{"formula": "dreyerite (BiVO4)", "case": "(100) surface", "xc": "DFT-r2SCAN", "ΔE_H* (anion site) [eV]": 0.13}
{"formula": "Cr3Ni7", "sg": "C2/m", "case": "(30-1) surface", "xc": "DFT-r2SCAN", "surface energy per unit area [J/m²]": 2.45}
{"formula": "Hg24Zn7NbSe32", "sg": "I-42m", "xc": "r2SCAN+rVV10", "volume [Å^3/atom]": 27.4}
{"formula": "ScNbC2(10-14) surface", "sg": "R-3m, rhombohedral", "xc": "DFT-r2SCAN", "surface energy per unit area [J/m²]": 1.53}
{"formula": "CuRh(SO4)2", "sg": "C2/m, monoclinic", "xc": "DFT-HSE06", "calculated band-gap energy [eV]": 2.09}
{"formula": "Ba3H5I", "sg": "R3m, rhombohedral", "xc": "DFT-HSE06", "calculated minimum direct band gap [eV]": 3.02}
{"formula": "Ti2Ta4Nb5(01-2) surface", "sg": "P-1, triclinic", "xc": "DFT-r2SCAN", "WF [eV]": 4.04}
{"formula": "V2Mo2O11", "sg": "R-3m", "xc": "r2SCAN+rVV10", "total magnetic moment per atom [Bohr magnetons per atom]": 0.00}